According to r2SCAN meta-GGA, a Zn atom (bonded to 4 O; 3.80 Å from the defect) at an O vacancy (charge +2; the missing O was bonded to 2 In, 1 Ga and 1 Zn; nearest metals In at 2.4 Å, In at 2.5 Å, Zn at 2.5 Å, Ga at 2.9 Å and Ga at 3.4 Å) in amorphous InGaZnO4 (cooled at 3 K/ps) (remark: not checked against measurements; a learned potential made the glass; without the cell's charged background, about 0.2 eV higher per unit of positive charge; with the core hole its sign may differ) has a Zn 1s XPS binding energy shift (initial-state approximation) referenced to the mean of all Zn sites in the defect-free film of -0.15 eV and an initial-state ΔBE(Zn 1s) vs. the same atom without the defect of -0.01 eV.
According to r2SCAN+rVV10, a suspended 4-cation-layer-thick TiO2 membrane cut parallel to the (101) plane of anatase (I41/amd) (relaxed in-plane lattice parameters, as-cut surface areas, clean surfaces) (remark: not checked against measurements) has a layer-averaged cation Bader charge (cation layer 1 from the surface, mean of top and bottom) of 2.30 e and a layer-averaged cation Bader charge (cation layer 2 from the surface, mean of top and bottom) of 2.35 e.
At the r2SCAN+rVV10 level, a vacuum-separated ZrO2 (001) slab containing 6 cation planes and constructed from the tetragonal structure (space group P42/nmc) (reference cell for hkl: 3.6 × 3.6 × 5.2 Å, adsorbate loading per face: 1 NH3 per 26 Å²) (remark: not checked against measurements; the film left that phase as it relaxed, and what it became depends on the search; sensitive to the arrangement of H) shows an unsigned vacuum potential jump ΔV_vac between opposite faces of 0.03 eV.
At the harmonic transition-state theory on rev-vdW-DF2 level, CHC(CH)O* → CHCO* + CH* on Ru(10-15) (remark: this method missed its lab check on barriers) shows a decadic logarithm of the forward rate coefficient in s⁻¹ at 200 °C of 4.2, a decadic logarithm of the forward rate coefficient in s⁻¹ at 300 °C of 5.8, a decadic logarithm of the forward rate coefficient in s⁻¹ at 400 °C of 7.0 and a log10 of the reverse rate constant in s⁻¹ at 300 °C, per site at unit coverages of -0.4.
At the r2SCAN-D4//PBE0-D3(BJ) level, the gas-phase reaction PI3 + NH3 → PI2(NH2) + HI (remark: not checked against measurements; the barrier from the reactants' complex may be much higher) shows a single-step enthalpy of the transition state relative to separated reactants at 298 K of 23.1 kJ mol⁻¹.
At the PBEsol ΔSCF on r2SCAN+rVV10 geometries level, an N atom (bonded to H and 2 Si; donating an H bond to O) of intact adsorbed SiMe3(NHSiMe3) on (2×2) phase of fcc-site O on Ir(111) at 1/4 ML coverage (at a coverage of 0.98/nm²) (remark: its lab check passed, but had no case like this) shows a N 1s core-electron binding energy (CEBE) from EF on a scale anchored to one measured line of 396.90 eV.
At the CCSD(T)//PBE0-D3(BJ) level, the gas-phase reaction Ta(iPr)F4 → TaHF4 + propene (remark: not checked against measurements) shows a one-step enthalpy of the transition state relative to the reactants at 298 K of 138.1 kJ mol⁻¹.
According to rev-vdW-DF2//r2SCAN+rVV10, the reaction Ga* + Htfac(g) → Ga(tfac)* + H* (on O) (tfac = trifluoroacetylacetonate) at a top Ga atom (originally bonded to 3 O) on bare (010) surface of β-Ga2O3 (surface area of 1.37 nm² per cell) (remark: not checked against measurements; the surface is metastable, as it has a lower form) has a reaction energy of the ligand uptake step of -2.76 eV.
According to a collision-limit estimate on r2SCAN-D4//PBE0-D3(BJ), the gas-phase reaction Mg(acac)2(NMe3) → Mg(acac)2 + NMe3 (acac: acetylacetonato) (remark: not checked against measurements; at the collision or kT/h limit) has a maximum possible log10 k∞ at 400 °C, k∞ in s⁻¹ of 13.1.
At the GGA-PBEsol level, the tetragonal (P42/nmc) phase of Hf0.5Zr0.5O2 doped with Y on 12.5% of cation sites, with 3.12% of the O sites vacant for charge compensation (epitaxially strained to the (001) plane of the polar phase at 0% biaxial strain, in its own lowest-energy orientation, single Hf14Zr14Y4O62 SQS) (remark: the same calculation in r2SCAN+rVV10 missed its lab check; the tetragonal cell is distorted, and is tetragonal only on average) shows a mean static k value at fixed strain of 30.5, an out-of-plane static dielectric constant (constant strain, c axis in plane) of 33.2, a minimum principal static dielectric constant (clamped, constant strain) of 25.2, an intermediate principal static dielectric constant (strain-clamped) of 32.2 and a highest principal static k value at fixed strain of 34.3.
According to r2SCAN ΔSCF on r2SCAN+rVV10 geometries, an In atom (bonded to 3 N) of gaseous tris(dimethylamido)indium (In(NMe2)3) (isolated molecule) (remark: its lab check passed, but lacked some of these elements) has a ΔBE(In 3d5/2) vs. In bonded to 3 C in InMe3(g) of -0.39 eV, an initial-state part of the In 3d5/2 shift (relative to In bonded to 3 C in gaseous InMe3) of -0.01 eV and a final-state (screening) part of the In 3d5/2 shift (relative to In bonded to 3 C in gaseous InMe3) of -0.38 eV.
At the one-shot HSE06 on r2SCAN+rVV10 orbitals and geometries level, a free-standing (001) slab of monoclinic (P21/c) Hf0.5Zr0.5O2 with 6 cation layers (alternating planes of hafnium and zirconium, uptake of 2 HCl per 27 Å² cell on each face) (remark: not checked against measurements; sensitive to the arrangement of H) shows a ΔIP vs. bare film (bulk VBM reference, mean of both surfaces) of 1.29 eV.
At the r2SCAN meta-GGA level, a free-standing 1.14 nm thick (001) film of TaP (space group I41md) (8 atomic layers, unlike faces with the top one Ta-terminated, 300 K, current along the less conductive in-plane <100> axis) (remark: not checked against measurements; magnetic here, unlike the bulk, perhaps spuriously; functionals differ widely on its moments) shows a ballistic conductance divided by width (Gb/W) of 3.96 G₀/nm, a ballistic conductance per unit cross-sectional area of 0.269 ×10¹⁵ S/m², a ballistic conductance per unit area relative to bulk of 5.27, a conductivity relative to bulk at the same constant relaxation time of 3.44 and a percentage of ballistic conductance carried by majority-spin electrons of 54 %.
According to r2SCAN meta-GGA, B on Si's site next to Pt on Si's site in diamond cubic Si (space group Fd-3m) (charge -1, Cs symmetry, local vibrational mode: the highest of 3, mainly a stretch of Si-B) has a harm. freq. of 688 cm⁻¹, an ω_harm (64-site cell, 1 k-point) of 712 cm⁻¹, a mode wavenumber in the harmonic approximation (defect B as B-10 rather than B-11) of 716 cm⁻¹ and a harmonic LVM frequency ω with one ³⁰Si instead of ²⁸Si at a distance of 2.01 Å from the defect B atom of 684 cm⁻¹.
According to unimolecular rate theory on CCSD(T)//PBE0-D3(BJ), gaseous IrCl(CO)3 (10 Pa in 100 Pa N2) (remark: the same calculation in ωB97M-V missed its lab check on main-group rates) has an upper-limit log10 k_tot (k_tot in s⁻¹), single-step unimolecular dissociation, all channels, 100 °C of -2.2, an upper-limit log10 k_tot (k_tot in s⁻¹), single-step unimolecular dissociation, all channels, 200 °C of 1.0, an upper-limit log10 k_tot (k_tot in s⁻¹), single-step unimolecular dissociation, all channels, 300 °C of 2.9, an upper-limit log10 k_tot (k_tot in s⁻¹), single-step unimolecular dissociation, all channels, 400 °C of 4.1 and a temperature giving an upper bound of 0.01 s⁻¹ on the total first-order rate constant for one-step unimolecular decomposition of 105 °C.
At the ωB97M(2)//PBE0-D3(BJ) level, the gas-phase reaction SnH2Br2 → SnHBr2 + H shows a bond dissociation enthalpy, ΔH_298 of 299.2 kJ mol⁻¹.
At the optB88-vdW//rev-vdW-DF2 level, MoCl4(ads) → MoCl3(ads) + Cl(ads) on Mo(110) at a Zn precoverage of 14.3 nm⁻² (in-plane cell area 1.12 nm²) (remark: the same calculation in rev-vdW-DF2 missed its lab check on clean surfaces' barriers) shows an Ea from the adsorbed reactant of 0.61 eV, a transition-state energy relative to the gas-phase reactant of -1.64 eV and a ΔΔE_TS (covered − clean, each vs. gas phase) of 3.84 eV.
According to B2GP-PLYP-D3(BJ)//ωB97X-D3(BJ), the gas-phase ion-pair formation e⁻ + Mo(SiH3)F5 → Mo(SiH3)F4⁺ (rearranged) + F⁻ + e⁻ (remark: not checked against measurements) has a thermochemical reaction threshold ΔE(0 K) of 7.61 eV.
At the HSE06 on r2SCAN+rVV10 geometries level, a vacancy of O at the 180° domain wall on (11-20) in wurtzite ZnO (the armchair inversion boundary, charge +2, one defect per 116 Å² of wall, wall moving held flat) (remark: not checked against measurements; uncorrected for its images' field, which can attract the wall) shows an easier-direction activation barrier for a domain-wall step across the defect of 0.729 eV, an energy barrier for the domain wall to step through the defect in the harder direction of 0.729 eV, an overall DW propagation barrier across the defect site (easier direction) of 1.114 eV and an overall barrier to wall passage through the defect, higher-barrier direction of 1.117 eV.
According to RPBE//rev-vdW-DF2, the reaction TiCpCl3* → TiCpCl2* + Cl* on Al-terminated Al3Ti(110) has an Ea from the adsorbed reactant of 0.58 eV and a transition-state energy relative to the gas-phase reactant of 0.47 eV.
At the r2SCAN-D4//ωB97X-D3(BJ) level, the gas-phase dissociative electron attachment e⁻ + WO2Cl → WO2⁻ + Cl (remark: not checked against measurements) shows a thermochemical reaction threshold ΔE(0 K) of 2.88 eV.
According to detailed balance with unit sticking on rev-vdW-DF2, AlCl on the mixed aluminum/nickel-terminated NiAl (110) surface (remark: this method missed its lab check on binding energies) has a log10(kd/s⁻¹) for desorption at 200 °C of -8.3, a log10(kd/s⁻¹) for desorption at 300 °C of -4.1 and a log10(kd/s⁻¹) for desorption at 400 °C of -1.2.
At the r2SCAN meta-GGA level, an O atom (bonded to 2 In and 1 Ga at 1.82 to 2.23 Å) in non-crystalline In–Ga–Zn oxide with [In]:[Ga]:[Zn] = 2:1:1 (quenched sample no. 1, free of defects) (remark: such values missed their lab check; a learned potential made the glass) shows a ¹⁷O quadrupole coupling constant (C_Q) of 4.41 MHz and a quadrupolar asymmetry parameter ηQ of 0.50.
At the r2SCAN-D4//ωB97X-D3(BJ) level, the gas-phase dissociative electron attachment e⁻ + MoCl4(OtBu) → MoCl3(OtBu) + Cl⁻ (remark: not checked against measurements) shows a thermochemical reaction threshold ΔE(0 K) of -0.97 eV.
According to HSE06 hybrid DFT, an O atom (bonded to 1 Si at 1.69 Å and 2 Al at 1.76 to 1.91 Å; 2.5 Å from the defect's centre; 1.0 Å into the amorphous Al2O3 from the interface) at an O vacancy with added H (charge +1; 0.3 Å into the amorphous Al2O3 from the interface) in a stack of amorphous Al2O3/amorphous SiO2 heterostructure (remark: one small model of the interface; includes a wider rearrangement of the stack) has a ground-state IAO charge of O of -0.88 e.
At the GGA-PBEsol level, the bcc Mo(110) / 9 atomic planes of O-terminated monoclinic MoO2(010) / bcc Mo(110) junction (listed from the bottom up, matched at 12:3:12 surface cells, strained by up to 2.8%, each crystal's close-packed rows turned from the last one's by 12° then 12°) (remark: the same calculation in r2SCAN missed its lab check; an idealized interface; a layer is distorted or partly rebuilt; a lower structure may exist) shows a work of adhesion per unit area of the upper Mo to the MoO2 of 2.72 J/m^2.
At the r2SCAN+rVV10 level, In-doped polar orthorhombic Hf0.5Zr0.5O2 (Pca2₁) with In on 18.8% of cation sites and charge-compensating vacancies on 4.69% of O sites (stress-free, single Hf13Zr13In6O61 special quasirandom structure, lowest-barrier path found without constraints for polarization reversal in 32 formula units) (remark: the polar phase is strongly distorted; a more distorted form of the stress-free polar phase is lower) shows a volume per cation at the transition state of 34.04 Å3 and a calculated band gap Eg (at the transition state) of 3.51 eV.
At the r2SCAN meta-GGA level, the Σ21 (541)[-111] symmetric tilt grain boundary in rock-salt TiN (remark: not checked against measurements) shows an EGB of 2.400 J/m^2 and an interfacial excess volume per unit area of 0.48 angstrom.
According to r2SCAN-D4/SMD//B3LYP-D4 with no outer waters, the aqueous conversion of [Zn(NH3)(OH)(H2O)3]⁺ (trigonal bipyramidal, singlet) to [Zn(NH3)(OH)(H2O)2]⁺ (tetrahedral, singlet) (liquid water as the balancing species) (remark: not checked against measurements) has a change in standard Gibbs free energy at 25 °C of 1.5 kJ mol⁻¹.
According to rev-vdW-DF2, the reaction Zn(C2H5)(acac)* → Zn(C2H5)* + acac* on Rh(111) (acac: acetylacetonate) has a zinc-oxygen distance in the activated complex (bond being broken) of 2.69 angstrom, a magnitude of the imaginary vibrational wavenumber at the saddle point, slab kept rigid of 18 cm⁻¹, a net QTAIM charge on the adsorbate in the transition state of -0.41 e and a ΔZPE‡ (forward) of 0.01 eV.
According to r2SCAN meta-GGA, scandium trialuminide (space group Pm-3m, #221) (L12, pulled along [111], free to relax laterally and in shear) (remark: not checked against measurements) has an engineering strain corresponding to the ideal tensile strength of 20 %.
According to ωB97M(2)//ωB97M-V, the gas-phase reaction InCl2(NHEt) → InCl2(NH2) + C2H4 (remark: not checked against measurements) has a one-step enthalpy of the transition state relative to the reactants at 298 K of 277.9 kJ mol⁻¹.